{"compound": "Y6ON5", "space_group": "C2/m", "method": "r2SCAN", "unscreened plasma energy of the conduction electrons [eV]": 3.94, "lowest volume plasmon energy Ep [eV]": 1.57, "width of the transparent region above the plasmon frequency [eV]": 0.95, "fraction of incident sunlight absorbed by an opaque specimen [%]": 59, "luminous transmittance of a 10 nm thick film [%]": 92, "hyperbolic bandwidth [eV]": 0.00}
{"compound": "Ba2CuGa5", "space_group": "Cmcm", "method": "r2SCAN", "unscreened plasma energy of the conduction electrons [eV]": 2.65, "minimum unscreened plasma energy over polarizations [eV]": 1.90, "lowest volume plasmon energy Ep [eV]": 11.13, "fraction of incident sunlight absorbed by an opaque specimen [%]": 47, "luminous transmittance of a 10 nm thick film [%]": 23, "hyperbolic bandwidth [eV]": 0.00}
{"compound": "Ca3RhSi3", "space_group": "Cmcm", "method": "r2SCAN", "unscreened plasma energy of the conduction electrons [eV]": 2.78, "minimum unscreened plasma energy over polarizations [eV]": 1.39, "lowest volume plasmon energy Ep [eV]": 14.67, "fraction of incident sunlight absorbed by an opaque specimen [%]": 52, "luminous transmittance of a 10 nm thick film [%]": 29, "hyperbolic bandwidth [eV]": 0.26}
{"compound": "Nb2Pd4Pt", "space_group": "C2/m", "method": "r2SCAN", "unscreened plasma energy of the conduction electrons [eV]": 3.39, "minimum unscreened plasma energy over polarizations [eV]": 2.77, "lowest volume plasmon energy Ep [eV]": 22.27, "fraction of incident sunlight absorbed by an opaque specimen [%]": 42, "luminous transmittance of a 10 nm thick film [%]": 15, "hyperbolic bandwidth [eV]": 0.00}
{"compound": "Ag5Al2", "space_group": "C2/m", "method": "r2SCAN", "unscreened plasma energy of the conduction electrons [eV]": 7.88, "minimum unscreened plasma energy over polarizations [eV]": 7.77, "localized surface plasmon resonance quality factor −ε1/ε2 at 633 nm": 0.87, "fraction of incident sunlight absorbed by an opaque specimen [%]": 23, "luminous transmittance of a 10 nm thick film [%]": 28, "hyperbolic bandwidth [eV]": 0.00}
{"compound": "Rh2ZnAl8", "space_group": "C2/m", "method": "r2SCAN", "unscreened plasma energy of the conduction electrons [eV]": 4.58, "minimum unscreened plasma energy over polarizations [eV]": 3.94, "lowest volume plasmon energy Ep [eV]": 17.74, "fraction of incident sunlight absorbed by an opaque specimen [%]": 39, "luminous transmittance of a 10 nm thick film [%]": 15, "hyperbolic bandwidth [eV]": 0.00}
{"compound": "Y2RuAu", "space_group": "Fm-3m", "method": "r2SCAN", "unscreened plasma energy of the conduction electrons [eV]": 5.56, "lowest volume plasmon energy Ep [eV]": 11.18, "localized surface plasmon resonance quality factor −ε1/ε2 at 633 nm": 0.26, "fraction of incident sunlight absorbed by an opaque specimen [%]": 39, "luminous transmittance of a 10 nm thick film [%]": 34, "interband ε2 averaged over 800–2500 nm": 31}
{"compound": "Sc3AlO", "space_group": "Cmcm", "method": "r2SCAN", "unscreened plasma energy of the conduction electrons [eV]": 3.31, "minimum unscreened plasma energy over polarizations [eV]": 1.57, "lowest volume plasmon energy Ep [eV]": 14.09, "fraction of incident sunlight absorbed by an opaque specimen [%]": 50, "luminous transmittance of a 10 nm thick film [%]": 35, "hyperbolic bandwidth [eV]": 0.00}
{"compound": "Zr3Ir2Cu", "space_group": "Cmmm", "method": "r2SCAN", "unscreened plasma energy of the conduction electrons [eV]": 4.56, "minimum unscreened plasma energy over polarizations [eV]": 4.30, "lowest volume plasmon energy Ep [eV]": 13.85, "localized surface plasmon resonance quality factor −ε1/ε2 at 633 nm": 0.50, "fraction of incident sunlight absorbed by an opaque specimen [%]": 40, "luminous transmittance of a 10 nm thick film [%]": 40}
{"compound": "Zr3Pd4", "space_group": "R-3", "method": "r2SCAN", "unscreened plasma energy of the conduction electrons [eV]": 2.71, "minimum unscreened plasma energy over polarizations [eV]": 2.37, "lowest volume plasmon energy Ep [eV]": 12.69, "localized surface plasmon resonance quality factor −ε1/ε2 at 633 nm": 0.09, "fraction of incident sunlight absorbed by an opaque specimen [%]": 44, "luminous transmittance of a 10 nm thick film [%]": 33}
{"compound": "CaAg8Bi3", "space_group": "P3m1", "method": "r2SCAN", "unscreened plasma energy of the conduction electrons [eV]": 3.17, "minimum unscreened plasma energy over polarizations [eV]": 2.63, "lowest volume plasmon energy Ep [eV]": 10.18, "localized surface plasmon resonance quality factor −ε1/ε2 at 633 nm": 0.18, "fraction of incident sunlight absorbed by an opaque specimen [%]": 37, "luminous transmittance of a 10 nm thick film [%]": 19}
{"compound": "Hf2ZrGa", "space_group": "P4/mmm", "method": "r2SCAN", "unscreened plasma energy of the conduction electrons [eV]": 4.02, "minimum unscreened plasma energy over polarizations [eV]": 3.95, "lowest volume plasmon energy Ep [eV]": 16.92, "localized surface plasmon resonance quality factor −ε1/ε2 at 633 nm": 0.16, "fraction of incident sunlight absorbed by an opaque specimen [%]": 38, "luminous transmittance of a 10 nm thick film [%]": 20}
{"compound": "PdPtZn2", "space_group": "P4/mmm", "method": "r2SCAN", "unscreened plasma energy of the conduction electrons [eV]": 7.13, "minimum unscreened plasma energy over polarizations [eV]": 6.11, "localized surface plasmon resonance quality factor −ε1/ε2 at 633 nm": 0.44, "fraction of incident sunlight absorbed by an opaque specimen [%]": 33, "luminous transmittance of a 10 nm thick film [%]": 33, "interband ε2 averaged over 800–2500 nm": 17}
{"compound": "ErRhSn", "space_group": "P-62m", "method": "r2SCAN", "unscreened plasma energy of the conduction electrons [eV]": 3.41, "minimum unscreened plasma energy over polarizations [eV]": 2.91, "lowest volume plasmon energy Ep [eV]": 15.30, "fraction of incident sunlight absorbed by an opaque specimen [%]": 50, "luminous transmittance of a 10 nm thick film [%]": 25, "hyperbolic bandwidth [eV]": 0.00}
{"compound": "Mg2Ir3In", "space_group": "Cmmm", "method": "r2SCAN", "unscreened plasma energy of the conduction electrons [eV]": 6.94, "minimum unscreened plasma energy over polarizations [eV]": 6.81, "lowest volume plasmon energy Ep [eV]": 18.39, "localized surface plasmon resonance quality factor −ε1/ε2 at 633 nm": 0.10, "fraction of incident sunlight absorbed by an opaque specimen [%]": 36, "luminous transmittance of a 10 nm thick film [%]": 31}
{"compound": "Nb3Pt2N", "space_group": "P4_132", "method": "r2SCAN", "unscreened plasma energy of the conduction electrons [eV]": 2.26, "lowest volume plasmon energy Ep [eV]": 13.23, "fraction of incident sunlight absorbed by an opaque specimen [%]": 38, "luminous transmittance of a 10 nm thick film [%]": 17, "interband ε2 averaged over 800–2500 nm": 62}